First-principles data

r²SCAN+rVV10 run on W(110) (clean surface), surface W atom (bonded to 10 W, and to 2 F of the adsorbate; 0.1 Å above the adsorbate-free surface's top heavy atom) beside reacted NF3 (split into N (on W) and 3 × F (on W)), coverage 0.88 per nm² (remark: other products may be lower) finished: lower end of the W–W bond-length range = 2.64 Å, largest bond length d(W–W) = 3.29 Å, minimum W–F bond distance to the adsorbed species = 2.10 Å, longest W–F(ads) bond length = 2.26 Å